Computed values

rVV10 predicts that In3Au3Co2 (P3m1, No. 156) (+1.5% uniaxial strain parallel to [0001]) has an a-axis length of 3.895 angstrom, a unit-cell edge length c of 13.14 angstrom, a ρ of 10.13 g cm⁻³, a mean distance to the closest neighbouring atom of 2.651 angstrom, a shortest center-to-vertex distance in the Au coordination polyhedron of 2.478 angstrom and a d_max from Au to its first coordination shell of 3.061 angstrom.

PBE predicts that GaCu2Ag3Ni2 (Pmmm, No. 47) (at p = 6 GPa) has an a-axis length of 3.775 angstrom, a b lattice parameter of 3.987 angstrom, a unit-cell edge length c of 7.217 angstrom, a ρ of 9.749 g cm⁻³, a mean distance to the closest neighbouring atom of 2.588 angstrom and a shortest center-to-vertex distance in the Cu coordination polyhedron of 2.596 angstrom.